Computed values

Crystal, Symmetry, Case, Functional, Result
Sc3AuO, Imma, -, r2SCAN+rVV10, magnetic moment 0.0 μB/atom
WMoB, Fmmm, -, PBEsol, E_f -0.3 eV per atom
Hg2ZnTe3, Cc, -, r2SCAN, K_0 43 GPa
Ca2Cu2Ga, Immm, -, rev-vdW-DF2, E_f -0.3 eV per atom
AlSiO3, P-31m, -, HSE06, E_f -2.8 eV per atom
Cu2ZnSiTe2S2, Fmm2, temperature: 300, "Boltzmann equation in PET-MAD, on a structure that the potential relaxed and DFT didn't", "average phonon thermal conductivity at 300 K from Boltzmann transport with an ML potential 5.57 W m⁻¹ K⁻¹; κ_L along the highest-κ_L direction (BTE, MLIP, 300 K) 6.15 W m⁻¹ K⁻¹; smallest eigenvalue of κ_lat (ML potential, phonon BTE, T = 300 K) 5.28 W m⁻¹ K⁻¹; highest-to-lowest directional ratio of lattice thermal conductivity κ_l at 300 K obtained by solving the BTE with a machine learning potential (MLP) 1.16; isotropic average of κ_l at 300 K in the absence of isotopic disorder (MLFF-based Boltzmann transport calculation) 5.67 W m⁻¹ K⁻¹; mean relative phonon linewidth at 300 K (BTE, machine-learning potential) 2.20 %"
MgInON, Pca21, -, HSE06, E_f -1.2 eV per atom
Y3CBi, Cmcm, no spin, rev-vdW-DF2, density 6.75 g/cm^3